According to DFT (PBE), SiO2 (I41/amd) has a relative energy E$_{rel}$ (reference: C2/c structure) of 238.4 meV/atom.
At the MACE-MPA-0 (machine-learned potential) level, paraelectric LiNbO$_3$ shows a relative energy E$_{rel}$ (reference: C2/c structure) of 1.89 meV/atom.
At the DFT (PBE) level, R-Nb$_2$O$_5$ (remark: doubtful: it includes the strain energy of another functional's geometry) shows a relative energy E$_{rel}$ (reference: C2/c structure) of -15.33 meV/atom.
At the DFT (PBE) level, SbO$_2$ (Fm$\bar{3}$m, no. 225) (remark: doubtful: it includes the strain energy of another functional's geometry) shows a relative energy E$_{rel}$ (reference: C2/c structure) of 250.2 meV/atom.